{"formula": "aminated m-HfO2(001) (3.8 μ-NH2 nm⁻², 3.8 μ-OH nm⁻²)", "case": "surface Hf atom (bonded to 6 O, and to O of the adsorbate; 1.6 Å below the adsorbate-free surface's top heavy atom) beside reacted CoCp(CO)2 (turned into C7H7CoNO2 (with NH2 from the slab, on Hf)), adsorbate coverage of 0.95 per nm²", "xc": "PBEsol ΔSCF on r2SCAN+rVV10 geometries", "remark": "its lab check passed, but had no case like this; the surface is metastable, as it has a lower form; its calibration, in a metal, may not carry over; other products may be lower; less sure, as electrons probably drifted into a level that the hole pulls down; less sure for a transition metal in a compound", "EB(Hf 4f7/2) (adsorbate-free surface E_vac = 0, calibrated to one experimental line) [eV]": 20.45}